Calculated properties

At the r²SCAN+rVV10 level, tetrakis(dimethylamido)molybdenum adsorbed on a full inhibitor layer of acetic acid (bound by AcOH → C2H3O2* + ½ H2; 5.6 per nm²) on bare TiN(100) (1.78 nm² cell) (remark: not checked against measurements; its electronic state is in doubt) shows a molecular adsorption energy (negative if bound) of -0.53 eV.
According to r2SCAN, an O atom (bonded to 2 Ga and 1 Zn at 1.84 to 1.96 Å) in amorphous oxide with a metal composition of In:Ga:Zn = 2:1:2 (quenched structure 3, no defects) (remark: such values missed their lab check; a learned potential made the glass) has a quadrupole coupling C_Q of ¹⁷O of 4.49 MHz and a field-gradient asymmetry η of 0.56.
According to r2SCAN, decohesion between adjacent (110) planes in niobium monocarbide [Fm-3m, cubic] (remark: this method missed its lab check; may depend on the slab's thickness; r2SCAN probably overstates the clean faces' magnetism; leaves out plastic flow and lattice trapping) has a Griffith mode-I fracture toughness (lowest over the crack front's directions) of 1.57 MPa m^0.5 and a Griffith mode-I fracture toughness (highest over the crack front's directions) of 1.64 MPa m^0.5.
At the HSE06 (relaxed in HSE06) level, interstitial H in amorphous In-Ga-Zn oxide (In:Ga:Zn = 2:3:1) (remark: a learned potential made the glass; the activation energy is too high, to judge by measurements) shows a standard deviation over samples of the long-range migration barrier from the deepest site (charge +1) of 0.10 eV.
At the RPBE//rev-vdW-DF2 level, breakdown of NH2NH already adsorbed on Hf/N-terminated HfN(100) into NH2* and NH* (remark: the program warned about an electronic state) shows an activation barrier from the adsorbed reactant of 0.64 eV.
At the transition-state theory with Eckart tunneling on r²SCAN-D4//ωB97X-D3(BJ) level, the gas-phase protolysis Mo(CH2CHCH2)Cp(CO)2 + HCOOH → Mo(HCOO)Cp(CO)2 + CH3CHCH2 (remark: the same calculation in ωB97M-V missed its lab check on rates; a lower saddle may exist) shows a log10 of the rate constant in cm³ molecule⁻¹ s⁻¹ (100 °C, high-pressure limit) of -30.1, a log10 of the rate constant in cm³ molecule⁻¹ s⁻¹ (200 °C, high-pressure limit) of -26.8, a log10 of the rate constant in cm³ molecule⁻¹ s⁻¹ (300 °C, high-pressure limit) of -24.6 and a log10 of the rate constant in cm³ molecule⁻¹ s⁻¹ (400 °C, high-pressure limit) of -23.0.
According to r²SCAN+rVV10//rev-vdW-DF2, atomic Cl adsorbed on Al/Sc-terminated Al3Sc(111) precovered with 8.6 Cl per nm² (1.16 nm² of surface per periodic cell) (remark: the same calculation in rev-vdW-DF2 missed its lab check on clean surfaces) has an adsorption energy (negative if bound) of -3.70 eV and a change in adsorption energy from the clean surface (positive if weaker) of 0.37 eV.
At the rev-vdW-DF2 level, the band of the antisymmetric Si-H stretch of SiH3 bonded to Si (4 modes per cell) at the reacting site after the step Si2H6(g) → SiH3* + SiH3* (at the two atoms of one dimer (bare Si and bare Si)) on otherwise hydrogen-passivated Si0.25Ge0.75(001)-2×1 surface (cell covering 2.5 square nanometres) (remark: not checked against measurements; the product may have lower forms) shows an infrared intensity (per cell, field normal to the surface) of 13 km/mol.